Q: What does r2SCAN meta-GGA give for a Zn atom (bonded to 4 O; 3.16 Å from the defect) at interstitial H (charge +1; as a hydroxyl; nearest metals In at 2.5 Å, In at 2.7 Å, In at 2.7 Å, Zn at 2.8 Å and Zn at 2.9 Å) in amorphous In-Zn-O with In:Zn = 1:1 (remark: not checked against measurements; a learned potential made the glass; includes a lasting rearrangement of the glass; without the cell's charged background, about 0.2 eV higher per unit of positive charge; with the core hole its sign may differ)?
A: The Zn 1s BE shift (initial state only) vs. mean Zn BE of the defect-free film is -0.41 eV and the initial-state zinc 1s core-electron binding energy minus that of the same atom without the defect is -0.26 eV.

Q: What does r2SCAN-D4//ωB97X-D3(BJ) give for the gas-phase ion-pair formation e⁻ + SbH2(SMe) → SbH2⁺ + SMe⁻ + e⁻ (remark: not checked against measurements)?
A: The 0 K thermochemical threshold energy is 9.45 eV.

Q: What does HSE06 hybrid DFT give for a Cr-on-Ga substitution (Cr_Ga) in ZnGaInO4 (space group P2/m) (Ga and Zn ordered in rows, charge +1, spin 1, about Cs symmetry, nucleus: Ga with 4 O at 1.87 to 1.88 Å, 3.18 Å from the atom with the most spin) (remark: the isotropic part lacks core polarization)?
A: The principal value of A(⁶⁹Ga) closest to zero is 17.1 MHz, the ⁶⁹Ga A-tensor eigenvalue of intermediate magnitude is 17.4 MHz and the ⁶⁹Ga A-tensor eigenvalue of largest magnitude is 21.0 MHz.

Q: What does r2SCAN+rVV10 give for one CO molecule in amorphous SiO2 with one OH group per six Si atoms (Si36O75H6 model) (TS geometry at one supercell's bottleneck, centred 2.33 Å from the nearest atom of the empty host, with a closest C–O contact of 2.58 Å) (remark: the glass is a bond-switching model; what the saddle joins is unconfirmed)?
A: The net Bader charge on the molecule is -0.02 e, the intramolecular bond length is 1.139 angstrom, the maximum displacement d_max of any glass atom is 0.50 angstrom and the deformation energy of the glass is 0.19 eV.

Task: estimate the r2SCAN with half a core hole result for an O atom (neighbours Ga at 1.89 Å (which has 5 O), In at 2.16 Å (5 O), In at 2.22 Å (6 O), In at 2.25 Å (5 O); 3.89 Å from the defect) at an O vacancy (charge +2; the missing O was bonded to 1 In and 2 Ga; nearest metals Ga at 2.1 Å, In at 2.3 Å, Ga at 2.8 Å, In at 3.4 Å and Ga at 3.4 Å) in amorphous In-Ga-O with In:Ga = 3:1 (spectrum broadened by 1 eV, photon energies calibrated using the experimental ZnO peak) (remark: such values missed their lab check; a learned potential made the glass; includes a lasting rearrangement of the glass).
Answer: O K-edge absorption onset at a cross section of 0.25 Mb 531.62 eV, E_centroid (O K-edge XAS, 528–548 eV) 538.83 eV, energy position of peak 1 of 4 in the O K-edge X-ray absorption near-edge structure 535.0 eV, energy of the 2nd of 4 maxima in the oxygen K-edge X-ray absorption spectrum 537.1 eV, O K-edge absorption peak energy (3rd of 4 peaks) 538.6 eV and energy of the 4th of 4 peaks in the oxygen K-edge X-ray absorption spectrum 540.8 eV

Task: estimate the r2SCAN+rVV10 result for m-phase Hf0.5Zr0.5O2 (P21/c) with a carbon content of 6.25% of all cations (zero stress, one Hf15Zr15C2O64 special quasirandom structure (SQS)).
Answer: ε_r^S (static, mean) 17.2, lowest eigenvalue of the clamped static dielectric tensor 15.1, intermediate principal clamped static permittivity ε^S 18.0 and largest principal static dielectric constant at fixed strain 18.6

Task: estimate the HSE06 + Boltzmann transport with a constant mean free path result for ZnPdY (space group Pnma) (r²SCAN geometry, b < a < c setting) (remark: the same calculation in r2SCAN missed its lab check; so anisotropic that a polycrystal's value can lie far from the mean).
Answer: ordinary low-field Hall coefficient R_H for B ∥ a at 295 K (negative for electrons) 2.03 ×10⁻¹⁰ m³/C, ordinary low-field Hall coefficient R_H for B ∥ b at 295 K (negative for electrons) 2.01 ×10⁻¹⁰ m³/C, ordinary part of the weak-field Hall coefficient at 295 K for H//c (R_H < 0 if electron-like) 2.59 ×10⁻¹⁰ m³/C and direction-averaged initial slope dρ_H/dB of the ordinary Hall resistivity at 295 K (negative if electron-like) 2.21 ×10⁻¹⁰ m³/C

Q: What does ωB97M-V//r2SCAN+rVV10 give for benzaldehyde adsorbed on 4H-SiC(0001), with one OH on each top Si atom (molecular adsorption, coverage 1.02 nm⁻²) (remark: not checked against measurements; an idealized termination)?
A: The adsorption energy, defined as E(adsorbate/surface) − E(surface) − E(free adsorbate) is -0.67 eV.

Q: What does HSE06 hybrid DFT give for the Σ27 (115)[1-10] symmetric tilt grain boundary in diamond-cubic Ge (remark: not checked against measurements)?
A: The work of separation is 1.77 J/m2.

Q: What does r2SCAN molecular dynamics give for the recoil ejection of O from the surface of α-cristobalite SiO2(101) with 4.9 Si-H per nm² (single trajectory, O bonded to 2 Si atoms of the slab and 1.34 Å lower than the highest atom, given 12.53 eV of kinetic energy along the outward normal, 1.63 nm² supercell, T = 0 K)?
A: The oxygen height increase Δh at 4.49 fs is 0.54 angstrom, the oxygen height increase Δh at 9.61 fs is 1.07 angstrom, the oxygen height increase Δh at 15 fs is 1.51 angstrom, the oxygen height increase Δh at 23.51 fs is 2.01 angstrom, the oxygen height increase Δh at 34.95 fs is 2.51 angstrom and the oxygen height increase Δh at 51.24 fs is 3.00 angstrom.

Task: estimate the HSE06 (partly with r2SCAN force constants) + T-matrix and Boltzmann transport result for N on Si's site in diamond cubic Si (space group Fd-3m) (charge -1, N relaxed off the site, no free-carrier scattering, 1e20 defects/cm³) (remark: the same calculation in r2SCAN missed its lab check on dopants that give free carriers; from a small supercell, whose images affect the defect strongly).
Answer: lattice thermal conductivity at 300 K with defect scattering from the mass difference only 158 W m⁻¹ K⁻¹ and κ_L (300 K, defect IFC perturbation only) 71.2 W m⁻¹ K⁻¹

Task: estimate the r2SCAN+rVV10 in VASP result for AlMe2Cl adsorbed on Si0.5Ge0.5(100)-(2×1), with one H on each dimer atom (molecular adsorption, coverage 0.82 nm⁻²) (remark: not checked against measurements; one random arrangement of the alloy).
Answer: adsorption energy relative to half a free dimethylaluminium chloride molecule, [AlMe2Cl]2 0.05 eV

Task: estimate the DD-r2SCAN + one-dimensional multiphonon theory with HSE06 coupling result for a vanadium-on-Hf substitution in monoclinic HfO2 (spin magnetic moments of 0 and 1 μB in charge states +1 and 0, respectively) (remark: the host also self-traps holes; depends on where the coupling is taken; such values missed their lab check badly, and real capture can be far faster).
Answer: direct non-radiative multiphonon capture cross-section for holes at 300 K, defect initially in charge state 0 4.4e-17 cm²

Q: What does DFT (PBEsol) give for wurtzite AlN alloyed with B at 4.17% of the cation sites ((0001) thin film under +2% biaxial strain, one quasirandom Al46B2N48 supercell) (remark: the same calculation in HSE06 missed its lab check)?
A: The calculated electronic band gap (counting any defect levels) is 3.75 eV.

Q: What does HSE06 hybrid DFT give for a C-on-S substitution (C_S) in wurtzite CdS (space group P6_3mc) (Δμ_i = 0 for all elements, relative to the elemental phases) (remark: not checked against measurements)?
A: The E_form (E_F at midgap) is 6.78 eV, the most stable charge state with the Fermi level at midgap is 0.00 e, the ΔE_f(q = +3) with the Fermi energy at the VBM is 4.57 eV, the ΔE_f(q = +2) with the Fermi energy at the VBM is 5.01 eV, the ΔE_f(q = 0) with the Fermi energy at the VBM is 6.78 eV and the ΔE_f(q = -1) with the Fermi energy at the VBM is 7.96 eV.

Task: estimate the DD-PBE0 result for F on O's site in amorphous In-Ga-Zn oxide (In:Ga:Zn = 1:2:1) (at an O site originally bonded to Ga at 1.88 Å, Ga at 1.93 Å, Ga at 1.98 Å, Fermi level at the conduction band minimum, against ½F2 and ½O2) (remark: a learned potential made the glass; not checked against measurements; one site in one model; includes a lasting rearrangement of the glass).
Answer: defect formation energy, q = -1 0.81 eV

Task: estimate the r2SCAN meta-GGA result for Na on Ta's site in amorphous TaN (mean over sites) (remark: not checked against measurements; a learned potential made the glass; only 1 site gave a value; sites were chosen for an easy hop of the host's atom).
Answer: energy gained on bringing a Ta vacancy from far away to a neighbouring site -0.15 eV, vacancy-mediated migration barrier into an adjacent Ta vacancy 0.13 eV and Q − Q_self for the vacancy hop, with Ta as the self-diffusing atom (barrier difference less binding) -0.93 eV

Task: estimate the transition-state theory on rev-vdW-DF2//r2SCAN+rVV10 result for MoCl5 adsorbed on a full inhibitor layer of (dimethylamino)trimethylsilane (bound by SiMe3(NMe2) + H* → SiC3H9* + C2H7N; 2.5 per nm²), less one molecule per cell, on disordered RuO2 layer on Ru(0001), with 3.8 OH per nm² (a model of ruthenium's native oxide) (1.57 nm² cell) (remark: not checked against measurements; its electronic state is in doubt; one patch of a glass that a learned potential made; with estimated vibrations).
Answer: Arrhenius activation energy of molecular desorption at 400 °C 1.48 eV, log10 k_des (k_des in s⁻¹) for desorption of the intact molecule at 250 °C 4.7, log10 k_des (k_des in s⁻¹) for desorption of the intact molecule at 400 °C 7.9 and log10 k_des (k_des in s⁻¹) for desorption of the intact molecule at 550 °C 9.9

Task: estimate the HSE06 on r2SCAN geometries result for a Ga atom (neighbours O at 1.82, 1.83, 1.87 and 1.90 Å; nearest metal Zn at 3.03 Å; 4.18 Å from the defect) at interstitial H (charge 0; as H on metal; nearest metals Zn at 1.7 Å, Ga at 1.9 Å, Ga at 2.7 Å, Zn at 2.9 Å and Ga at 2.9 Å) in amorphous Ga-Zn oxide (Ga:Zn = 1:2) (remark: a learned potential made the glass; the structure isn't a minimum in HSE06; this method's Ga and In couplings were 30 to 70% too small in two measured radicals; the isotropic part lacks core polarization; this form is never the stable one in HSE06).
Answer: isotropic component of the ⁶⁹Ga hyperfine coupling tensor 18.7 MHz, principal ⁶⁹Ga hyperfine coupling constant of smallest magnitude 14.9 MHz, principal ⁶⁹Ga HFCC (middle in magnitude) 15.2 MHz and principal ⁶⁹Ga HFCC (largest in magnitude) 26.0 MHz

Task: estimate the r2SCAN+rVV10 result for a short-circuited Al(111)/wurtzite Al0.67Sc0.33N(0001)/Al(111) capacitor (16 cation planes thick, ordered alloy with zigzag chains of the rarer cation, fcc Al strained to fit the film, abrupt single-domain model, at the interface that the polarization points toward) (remark: not checked against measurements; an electrode reconstructed).
Answer: film–electrode spacing, measured from the outermost cations to the first electrode plane 2.70 angstrom, buckling of the interfacial electrode plane 0.08 angstrom, Bader charge per unit area of the electrode half nearer the interface -2.93 e/nm², average Bader charge per N atom in the film's outermost N layer -2.24 e and maximum height of the film's N atoms above its outermost cation plane -0.52 angstrom

Q: What does B2GP-PLYP-D3(BJ)//ωB97X-D3(BJ) give for the gas-phase dissociative electron attachment e⁻ + GaMe2(hfac) → GaMe2⁻ + hfac (hfac: hexafluoroacetylacetonato) (remark: not checked against measurements)?
A: The 0 K thermochemical threshold energy is 4.21 eV.

Task: estimate the PBEsol on HSE06 geometries result for N on O's site next to interstitial H in Si2N2O (space group Cmc21) (charge +1, spin 1/2, about Cs symmetry, nucleus: Si with 1 O at 1.62 Å and 3 N at 1.72 to 1.73 Å, 3.84 Å from the atom with the most spin, mean of 2 alike).
Answer: spin density integrated over the atom's Voronoi cell 0.001 electrons

Q: What does RPBE give for CaCo2Si2 (space group I4/mmm) (remark: not checked against measurements)?
A: The λ is 0.176, the transport electron-phonon coupling constant λ_tr along a is 0.180, the transport electron-phonon coupling constant λ_tr along c is 0.191 and the logarithmic average phonon frequency ω_log is 25.3 meV.

Task: estimate the r2SCAN meta-GGA result for a Zn atom (neighbours O at 1.94, 2.01, 2.06 and 2.13 Å; H at 1.91 Å; nearest metal Zn at 2.99 Å; 1.91 Å from the defect) at interstitial H (charge -1; as H on metal; nearest metals Zn at 1.9 Å, In at 1.9 Å, In at 2.1 Å, In at 3.2 Å and In at 3.3 Å) in amorphous oxide with a metal composition of In:Ga:Zn = 2:2:1 (remark: not checked against measurements; a learned potential made the glass; usually not the lowest form at this charge; without the cell's charged background, about 0.2 eV higher per unit of positive charge; with the core hole its sign may differ).
Answer: Zn 1s BE shift (initial state only) vs. mean Zn BE of the defect-free film -0.18 eV and initial-state zinc 1s core-electron binding energy minus that of the same atom without the defect 0.22 eV